Calculated properties

## Ba5PdAg2 (space group C2/c)
r²SCAN results
ΔHf: -0.28 eV per atom

## RbBeCrTe3 (space group Cmcm, No. 63)
r2SCAN+rVV10 results
spontaneous magnetization: 0.20 T
spin polarization at the Fermi level: 77 %